{"compound": "cyclo[CH(SiI)CHCHCHCH]* -> (Cp)* + SiI* on Si-terminated NbSi2(10-12)", "method": "RPBE//rev-vdW-DF2", "remark": "not checked against measurements; a pose with a barely broken bond is lower", "ΔE_rxn (species adsorbed separately) [eV]": -0.54}
{"compound": "one K atom on a substrate-free 1H-NbS2 single layer with an isolated S vacancy in the upper atomic plane of S", "method": "rev-vdW-DF2", "remark": "the same calculation in r2SCAN+rVV10 missed its lab check", "transition-state energy relative to the isolated atom, for passage through the sheet [eV]": 2.78, "transition-state energy of through-layer migration, bulk potassium as reference [eV]": 3.61, "energy relative to an adatom on the pristine sheet at the transition state for passing through [eV]": 6.35}
{"compound": "Zn and Ti co-doped wurtzite GaN (8.33% and 8.33% of cation sites, respectively)", "system": "(0001) film, 0% epitaxial strain, one Ga40Zn4Ti4N48 SQS supercell", "method": "PBEsol", "remark": "not checked against measurements", "electromechanical coupling coefficient k_t² [%]": 1.9}
{"compound": "the reaction SiHI2* → SiHI* + I* on Mo/Si-terminated tetragonal MoSi2(110)", "method": "harmonic transition-state theory on r2SCAN+rVV10//rev-vdW-DF2", "remark": "the same calculation in rev-vdW-DF2 missed its lab check on barriers", "200 °C forward rate constant, log10(k/s⁻¹)": 10.3, "300 °C forward rate constant, log10(k/s⁻¹)": 10.7, "400 °C forward rate constant, log10(k/s⁻¹)": 11.1, "300 °C reverse rate constant per site at unit coverages, log10(k/s⁻¹)": 11.3}
{"compound": "Au", "space_group": "Fm-3m", "system": "in tension along [111], other stresses relaxed", "method": "RPBE", "remark": "not checked against measurements; in r2SCAN an instability sets in before the peak", "critical engineering strain ε_c at peak tensile stress [%]": 15}
{"compound": "Si–O bond cleavage in SiH2(OSiH3)–OSiH3 (hydrogen silsesquioxane cluster model) by F⁻ in aqueous solution", "system": "with 3 extra explicit water molecules and 1 M etchant, via an associative route", "method": "LC-ωPBE-D3(BJ)/SMD//B3LYP-D4", "remark": "this method missed its lab check", "G_rel of the reactant complex (RC) at 25 °C, with the infinitely separated reactants set to zero [kJ mol⁻¹]": 47.9, "Gibbs free energy of the intermediate (adduct) relative to the separated reactants at 25 °C [kJ mol⁻¹]": 29.5, "ΔG_PC relative to isolated reactants (T = 25 °C) [kJ mol⁻¹]": 43.7}
{"compound": "diamond cubic Si", "space_group": "Fd-3m", "system": "Mn_Si, atoms exchanged with reservoirs of the pure elements", "method": "r2SCAN with HSE06 band edges", "remark": "not checked against measurements", "formation energy with the Fermi level at midgap [eV]": 1.95, "q minimizing the formation energy E_f(q) at E_F = E_g/2 above the VBM [e]": 0.00}
{"compound": "Si–H bond-breaking reaction of the model silicon cluster Si(SiH3)F2-H with HF2⁻ in water", "system": "with 3 extra explicit water molecules and 1 M etchant, via an associative route", "method": "r2SCAN-D4/SMD//B3LYP-D4", "remark": "this method missed its lab check; the change with temperature is unreliable", "log10 of the reaction rate per bond in 1/s from the Eyring equation at 80 °C with 1 M etchant": 8.2}
{"compound": "Ce-substituted Pca2₁ Hf0.5Zr0.5O2, 6.25% of cation sites", "system": "(111) film, +3% epitaxial strain, one Hf15Zr15Ce2O64 SQS supercell", "method": "r2SCAN+rVV10", "average Born effective charge of Ce [e]": 5.44, "average Born effective charge of Hf [e]": 5.28, "average Born effective charge of Zr [e]": 5.35, "average Born effective charge of O [e]": -2.66}
{"compound": "dissociation of PF2Cl into PFCl and F in the gas phase", "method": "r2SCAN-D4//ωB97X-D3(BJ)", "remark": "not checked against measurements", "bond dissociation energy at 0 K [eV]": 5.21}
{"compound": "gas-phase dissociative electron attachment e⁻ + ZnEt(iPr) → ZnEt + iPr⁻", "method": "r2SCAN-D4//ωB97X-D3(BJ)", "remark": "not checked against measurements", "thermochemical threshold E_th(0 K) [eV]": 2.75}
{"compound": "low-density a-InGaZnO4 model with ρ = 4.75 g·cm⁻³", "system": "O atom (bonded to 1 In, 1 Ga and 1 Zn; 2.83 Å from the defect) at interstitial H (charge -1; as H on metal; nearest metals In at 1.7 Å, In at 3.0 Å, Ga at 3.2 Å, In at 3.3 Å and Zn at 3.6 Å)", "method": "r²SCAN", "remark": "not checked against measurements; a learned potential made the glass; usually not the lowest form at this charge; without the cell's charged background, about 0.2 eV higher per unit of positive charge; with the core hole its sign may differ", "initial-state contribution to the O 1s binding energy shift from the average over O atoms in the defect-free film [eV]": 0.11, "initial-state oxygen 1s core-electron binding energy minus that of the same atom without the defect [eV]": -0.04}
{"compound": "InP(110) (clean surface)", "system": "reaction Ga(CH3)3(g) → Ga(CH3)2* + CH3* (dissociative adsorption; Ga(CH3)2 goes to the P atom and CH3 to the In atom) at two bonded surface atoms (bare In and bare P), 1.47 nm² supercell", "method": "r2SCAN+rVV10", "remark": "this method missed its lab check on barriers", "ΔE‡ relative to the adsorbed reactants [eV]": 0.37, "ΔE_TS (vs. separated reactants) [eV]": -0.88, "energy barrier in the reverse direction [eV]": 0.39}
{"compound": "a-TiO2 slab with 4.1 surface OH per nm²", "system": "MoCl5 adsorbed on a full inhibitor layer of acetic acid (bound by AcOH + OH* → C2H3O2* + H2O; 4.1 per nm²), 1.46 nm² supercell", "method": "transition-state theory on rev-vdW-DF2//r2SCAN+rVV10", "remark": "not checked against measurements; one patch of a glass that a learned potential made; with estimated vibrations", "activation energy for molecular desorption from the Arrhenius equation at 400 °C [eV]": 0.84, "base-10 logarithm of the rate constant for desorption of the intact molecule in s⁻¹ at 250 °C": 10.2, "base-10 logarithm of the rate constant for desorption of the intact molecule in s⁻¹ at 400 °C": 12.0, "base-10 logarithm of the rate constant for desorption of the intact molecule in s⁻¹ at 550 °C": 13.2}
{"compound": "CHNC(CH3)NC(a) → CH3CNCH(a) + CN(a) on the iridium (111) surface", "method": "RPBE//rev-vdW-DF2", "forward barrier E_a,fwd, referenced to the adsorbed reactant [eV]": 1.83}
{"compound": "non-crystalline Ga2O3", "system": "Ga atom (bonded to 4 O; 3.09 Å from the defect) at interstitial H (charge +1; as a hydroxyl; nearest metals Ga at 2.4 Å, Ga at 2.5 Å, Ga at 2.7 Å, Ga at 3.1 Å and Ga at 3.3 Å)", "method": "HSE06 on r2SCAN geometries", "remark": "such values missed their lab check; a learned potential made the glass; includes a lasting rearrangement of the glass", "⁷¹Ga C_Q [MHz]": 29.9}
{"compound": "F on O's site in amorphous In-Ga oxide (In:Ga = 1:1)", "method": "DD-PBE0", "remark": "a learned potential made the glass; not checked against measurements; some sites trap no further electrons; some of its traps are shallow in r2SCAN, and may ionise in a larger cell", "standard deviation of the ε(+1/-1) transition level across defect sites [eV]": 0.32}
{"compound": "a-Si3N4 with an areal density of 4.3 per nm² for NH2 and 4.3 per nm² for NH", "system": "reaction [C8H17O3P]H* + MoCl5 → [C8H17O3P]MoCl4* + HCl at a full inhibitor layer of octylphosphonic acid (bound by OctPO3H2 + NH2* → PC8H18O3* + NH3; 4.3 per nm²), less one molecule per cell,, 1.16 nm² supercell", "method": "rev-vdW-DF2//r2SCAN+rVV10", "remark": "not checked against measurements; a chelated product may be lower; its edge-sharing tetrahedra may be unusually reactive; one patch of a glass that a learned potential made; the reference layer relaxed to a lower form; the separated products may be too high; the slab has a lower form", "ΔE_rxn (separated reactants → separated products) [eV]": 0.73}
{"compound": "gas-phase reaction Ru(cyclo[CHCHCHCHN])(EtCp) + Si(OH)4 → Ru(OSi(OH)3)(EtCp) + cyclo[CHCHCHCHNH]", "system": "second reactant: a molecular model of a silanol, in a model with no Si-H; surface modeled: silica", "method": "transition-state theory with Eckart tunneling on ωB97M-V//ωB97X-D3(BJ)", "remark": "not checked against measurements", "log10 of the high-pressure-limit rate constant (cm³ molecule⁻¹ s⁻¹) at 100 °C": -28.3, "log10 of the high-pressure-limit rate constant (cm³ molecule⁻¹ s⁻¹) at 200 °C": -25.6, "log10 of the high-pressure-limit rate constant (cm³ molecule⁻¹ s⁻¹) at 300 °C": -23.9, "log10 of the high-pressure-limit rate constant (cm³ molecule⁻¹ s⁻¹) at 400 °C": -22.7}
{"compound": "gas-phase elimination of atomic fluorine from AsFCl⁺ yielding AsCl⁺", "method": "ωB97M-V//ωB97X-D3(BJ)", "remark": "not checked against measurements", "energy of dissociation at 0 K [eV]": 4.48}
{"compound": "4H-SiC", "system": "Mg_Si, 4H phase, silicon k position, q = -2, 1×10²⁶ defects/m³, no scattering by free electrons or holes", "method": "PBEsol (partly with r2SCAN force constants) + T-matrix and Boltzmann transport", "remark": "the same calculation in r2SCAN missed its lab check on dopants that give free carriers; the defect's scattering is probably a little low", "average phonon-defect scattering rate at 2 THz [ns⁻¹]": 0.096, "average phonon-defect scattering rate at 3 THz [ns⁻¹]": 0.48, "average phonon-defect scattering rate at 4 THz [ns⁻¹]": 1.6, "average phonon-defect scattering rate at 6 THz [ns⁻¹]": 23, "average phonon-defect scattering rate at 8 THz [ns⁻¹]": 110, "average phonon-defect scattering rate at 12 THz [ns⁻¹]": 57}
{"compound": "an isolated pair of neutral Ru and Os atoms", "system": "lowest electronic state found, spin-unrestricted", "method": "scalar-relativistic r2SCAN", "remark": "spin-contaminated, so the true ground state's may differ", "net unpaired electron count at an internuclear distance of 0.4 Å": 2, "net unpaired electron count at an internuclear distance of 0.8 Å": 4}
{"compound": "a 5-layer stack of WS2 in AbA BaB AcA CaC AcA stacking", "system": "sites lettered from the bottom, anions in capitals", "method": "r2SCAN+rVV10", "interlayer gap d between layers 1 and 2 from the bottom, measured between facing atomic planes [Å]": 3.133, "interlayer gap d between layers 2 and 3 from the bottom, measured between facing atomic planes [Å]": 3.116, "interlayer gap d between layers 3 and 4 from the bottom, measured between facing atomic planes [Å]": 3.124, "interlayer gap d between layers 4 and 5 from the bottom, measured between facing atomic planes [Å]": 3.133}
{"compound": "Cl_i in a-In-Zn-O (In:Zn = 1:3)", "system": "charge -1, as a chloride ion, with Cl bonded to Zn at 2.42 Å, Zn at 2.48 Å, Zn at 2.49 Å, Zn at 2.65 Å", "method": "r²SCAN", "remark": "a learned potential made the glass", "ω_max of the defect (harmonic, host fixed) [cm⁻¹]": 243, "Bader charge on that Cl atom [e]": -0.68}
{"compound": "gas-phase reaction WO2Cl → WO2 + Cl", "method": "a collision-limit estimate on CCSD(T)//PBE0-D3(BJ) with Lindemann falloff", "remark": "not checked against measurements", "upper bound on the rate constant as log10(k/s⁻¹), 300 °C, 100 Pa N2": -27.3}
{"compound": "ordered Ge0.25Si0.75", "space_group": "P-4m2", "system": "Ni_Ge, ordered phase of the alloy", "method": "HSE06", "remark": "a further charge may be stable; this method missed its lab check", "q_max (stable charge states) [e]": 0.00, "lowest thermodynamically stable charge state [e]": -1}
{"compound": "reaction Ti(N(CH3)2)* → Ti(CH3NCH2)* + H* on Si/Ti-terminated C54-TiSi2(131) (axes a < b < c)", "method": "optB88-vdW//rev-vdW-DF2", "remark": "the same calculation in rev-vdW-DF2 missed its lab check; the barrier may be too low, as DFT didn't follow the whole path", "forward barrier E_a,fwd, referenced to the adsorbed reactant [eV]": 0.64}
{"compound": "COOH(a) → COH(a) + O(a) on the Ru(10-11) facet", "method": "optB88-vdW//rev-vdW-DF2", "remark": "not checked against measurements", "ΔE_rxn (species adsorbed separately) [eV]": -0.95}
{"compound": "CaF2", "space_group": "Fm-3m", "system": "P on F's site, in the growth that favours it most, with chemical potentials relative to the elements of -0.14 eV for P and -5.08 eV for F", "method": "r2SCAN with HSE06 band edges", "remark": "an unsure finite-size correction; not checked against measurements", "defect formation energy of the +6 charge state for E_F at the valence band edge [eV]": -14.36, "defect formation energy of the +5 charge state for E_F at the valence band edge [eV]": -11.96, "defect formation energy of the +4 charge state for E_F at the valence band edge [eV]": -11.30, "defect formation energy of the +3 charge state for E_F at the valence band edge [eV]": -7.37}
{"compound": "a-In–Ga–Zn–O with cation ratio In:Ga:Zn = 1:1:4", "system": "O atom (bonded to 4 Zn at 1.93 to 1.98 Å), defect-free, melt-quenched sample 2", "method": "LAK on r2SCAN geometries", "remark": "such values missed their lab check; a learned potential made the glass", "¹⁷O quadrupole coupling constant (C_Q) [MHz]": -2.24}
{"compound": "dissociation of adsorbed CH3CCH into CH2CCH* and H* on Al-terminated RuAl(100)", "method": "optB88-vdW//rev-vdW-DF2", "remark": "not checked against measurements; the program warned about an electronic state", "ΔE_rxn (species adsorbed separately) [eV]": 0.10}
{"compound": "gas-phase electron-impact dissociative ionization e + NbF5 → NbF4⁺ + F + 2e", "method": "CCSD(T)//ωB97X-D3(BJ)", "remark": "not checked against measurements", "thermochemical threshold E_th(0 K) [eV]": 13.52}